DFT results

r2SCAN predicts that tetragonal La4AgAu (#124) has a magnetic moment of 0.0 μB per atom.

r2SCAN+U gives AgCuF3 (P63/mmc) a magnetic moment of 0.0 μB per atom.

r2SCAN+rVV10 predicts that Sr6AlSb2 (P-62m) has a magnetic moment of 0.1 μB per atom.

r2SCAN gives hexagonal Ca2Mg2NiAs3 (#194) a magnetic moment of 0.1 μB per atom.

r2SCAN+U+rVV10 predicts that orthorhombic Rb2KTiBr6 (#59) has a magnetic moment of 0.1 μB per atom.

r2SCAN+U gives Na2CuFeF7 (Cc) a magnetic moment of 0.0 μB per atom.

r2SCAN+rVV10 predicts that CoNbTe2 (P3m1) has a magnetic moment of 0.0 μB per atom.

r2SCAN+U gives monoclinic Zn2MnPuO6 (#15) a magnetic moment of 0.0 μB per atom.

r2SCAN predicts that orthorhombic TlNiPuS3 (#63) has a magnetic moment of 0.5 μB per atom.

r2SCAN+rVV10 predicts that triclinic Cu(NO3)2 (#2) has a magnetic moment of 0.1 μB per atom.

r2SCAN predicts that orthorhombic Ti4AlC2 (#63) has a magnetic moment of 0.0 μB per atom.

r2SCAN gives monoclinic V6WMn2 (#12) a magnetic moment of 0.0 μB per atom.

r2SCAN+U gives trigonal CaInMoF6 (#163) a magnetic moment of 0.3 μB per atom.

r2SCAN predicts that trigonal Sr3Al2TaO9 (#164) has a magnetic moment of 0.0 μB per atom.

r2SCAN predicts that monoclinic NiRh2Ir8 (#12) has a magnetic moment of 0.0 μB per atom.

r2SCAN+U gives monoclinic K2InNpBr6 (#14) a magnetic moment of 0.4 μB per atom.